Within PBE+D3(BJ), ordered InCl0.25I0.75 (P3m1, trigonal) is found to have an E_form of -0.63 eV atom⁻¹.

In2GaAlO6 (R3) was studied in SevenNet-0 (machine-learned potential), where its E_form equals -1.97 eV atom⁻¹.

Within PBEsol, Pb2BiAsO6 (P4/mmm) is found to have an E_form of -0.97 eV atom⁻¹.

the yttrium indium gallium oxide YInGa2O6 (R32, rhombohedral) was studied in PBEsol, where its E_form equals -2.24 eV atom⁻¹.

Zr3GeO8 (Immm, orthorhombic) was studied in PBEsol (remark: doubtful: it includes the strain energy of another functional's geometry), where its E_form equals -2.99 eV atom⁻¹.

the yttrium scandium aluminum nitride YSc3Al2N6 (P3m1, trigonal) (P3m1 ordered phase, 8% dissimilar pairs) was studied in r²SCAN, where its E_form equals -1.80 eV atom⁻¹.

WTe3O12 (Pmm2, orthorhombic) was studied in rVV10, where its E_form equals -1.00 eV atom⁻¹.

TiTaSi4 (Pmma) was studied in SevenNet-0 (machine-learned potential), where its E_form equals -0.51 eV atom⁻¹.

Within PET-OMat-S (machine-learned potential), the cobalt nickel silicide Co4NiSi10 (I4/m, tetragonal) is found to have an E_form of -0.45 eV atom⁻¹.

RhCu5Al6 (Pmmm) was studied in PBE, where its E_form equals -0.35 eV atom⁻¹.

Within PBE, CuAuSn8 (C222) is found to have an E_form of -0.02 eV atom⁻¹.

ordered SnS0.5Se0.5 (R-3m, rhombohedral) was studied in PBE, where its E_form equals -0.42 eV atom⁻¹.

Pb2AsTaO6 (Fm-3m, cubic) was studied in SevenNet-l3i5 (machine-learned potential), where its E_form equals -1.59 eV atom⁻¹.

Within PBE, BaNiP (P213) is found to have an E_form of -0.83 eV atom⁻¹.

the potassium lanthanum zirconium oxide KLaZr2O6 (Amm2, orthorhombic) was studied in SCAN, where its E_form equals -3.58 eV atom⁻¹.

Within SevenNet-0 (machine-learned potential), the barium hafnium zirconium oxide Ba2HfZrO6 (P4/mmm, tetragonal) is found to have an E_form of -3.35 eV atom⁻¹.

Cd3HgS2Se2 (Pmm2, orthorhombic) was studied in LDA (remark: doubtful: it includes the strain energy of another functional's geometry), where its E_form equals -0.50 eV atom⁻¹.

Within PBEsol, the strontium magnesium titanium oxide Sr4MgTi3O10 (I-4m2, tetragonal) is found to have an E_form of -2.89 eV atom⁻¹.

Within rSCAN, Re4SSeTe6 (P3m1, trigonal) (remark: doubtful: it includes the strain energy of another functional's geometry) is found to have an E_form of 0.07 eV atom⁻¹.

Within optB88-vdW, GaTlSeTe (Cm, monoclinic) (remark: doubtful: it includes the strain energy of another functional's geometry) is found to have an E_form of -0.31 eV atom⁻¹.

Within RPBE, the Ag-In compound Ag2In (R-3m, rhombohedral) (remark: doubtful: it includes the strain energy of another functional's geometry) is found to have an E_form of 0.10 eV atom⁻¹.

the Li-Pd-Al compound LiPdAl2 (Fm-3m, cubic) was studied in WC, where its E_form equals -0.62 eV atom⁻¹.

PbAl2ZrO6 (R32) was studied in TPSS (remark: doubtful: it includes the strain energy of another functional's geometry), where its E_form equals -2.65 eV atom⁻¹.

the zirconium molybdenum nitride ZrMoN2 (P-6, hexagonal) was studied in PW91, where its E_form equals -1.27 eV atom⁻¹.

Within LDA, zinc-blende SiGe (F-43m) is found to have an E_form of 0.02 eV atom⁻¹.

ordered Ge0.5Sn0.5O2 (Pmn21, orthorhombic) was studied in WC (remark: doubtful: it includes the strain energy of another functional's geometry), where its E_form equals -1.70 eV atom⁻¹.

VNb2CN2 (P3m1) was studied in PET-OMAD-S (machine-learned potential), where its E_form equals -0.97 eV atom⁻¹.

the zirconium tungsten oxide ZrWO5 (Pm, monoclinic) was studied in LDA (remark: doubtful: it includes the strain energy of another functional's geometry), where its E_form equals -2.91 eV atom⁻¹.

Within PBEsol, the palladium platinum silicide PdPtSi2 (Pmc21, orthorhombic) (remark: doubtful: it includes the strain energy of another functional's geometry) is found to have an E_form of -0.66 eV atom⁻¹.

Experiment gives Pd2Si (P-62m) a formation enthalpy of -240.2 kJ/mol. Within SevenNet-0 (machine-learned potential), dipalladium silicide (Fm-3m, cubic) is found to have an E_form of -0.66 eV atom⁻¹.

ZrSnSe4 (P-3m1) was studied in PBE+D3(BJ), where its E_form equals -0.85 eV atom⁻¹.

the sodium lanthanum manganese fluoride NaLaMn2F8 (I422, tetragonal) was studied in PBE+U, where its E_form equals -3.45 eV atom⁻¹.